DFT results

At the DFT-PBEsol level, the (110) surface of LaCo4Ru in Cmmm shows a surface energy γ of 1.97 J/m2.
According to DFT-r2SCAN, a (10-12) slab of AlB2-type zirconium diboride has a surface energy γ of 3.54 J/m2.
According to r2SCAN+rVV10, a (10-1) slab of C5H4 in P21/m, monoclinic has a surface energy γ of 0.16 J/m2.
According to DFT-r2SCAN, the (101) surface of Rh2GaAs in Pmn21 has a surface energy γ of 1.23 J/m2.
According to DFT-r2SCAN, a (121) slab of α-strontium bromide has a surface energy γ of 0.26 J/m2.
According to DFT-r2SCAN, a (111) slab of V2Nb5N8 in Cmcm, orthorhombic has a surface energy γ of 2.11 J/m2.
At the DFT-r2SCAN level, the (311) surface of Ca2Ru2O7 in Fd-3m (remark: may be polar) shows a surface energy γ of 1.47 J/m2.
According to r2SCAN+rVV10, a (20-3) slab of C6H2O2N4Se9S2 in C2, monoclinic (remark: perhaps lowered by a distortion) has a surface energy γ of 0.17 J/m2.
According to DFT-r2SCAN, the (221) surface of ZrOS in P213 has a surface energy γ of 0.95 J/m2.
According to r2SCAN+rVV10, a (10-14) slab of Ge6AsTe6Br3 in R3m, rhombohedral (remark: may be polar) has a surface energy γ of 0.24 J/m2.
At the DFT-r2SCAN level, the (011) surface of CsNa7S20 in Pm shows a surface energy γ of 0.16 J/m2.
At the DFT-r2SCAN level, a (10-14) slab of Co3Cu3Se8 in R-3m, rhombohedral (treated as non-magnetic) shows a surface energy γ of 0.72 J/m2.